Simulation summary

Y2AgAuS4 (No. 6) was studied in r2SCAN (remark: doubtful), where its m_e* equals 0.36 mₑ.